## Al3RhCu2 (space group P4/mmm, No. 123)
DFT-PBEsol results
density of states within about 0.2 eV of the Fermi energy: 0.356 states/eV per atom